Calculated properties

Compound  Space group  Case  Theory  Volume [Å³ per atom]
rhombohedral ordered Hg₀.₅Cd₀.₅S₀.₅Te₀.₅  R3m  pressurized to 0.5 GPa  CHGNet 0.3.0 (machine-learned potential)  30.6
cubic NiMo  Pm3̄m  -  MACE-MPA-0 (machine-learned potential)  13.4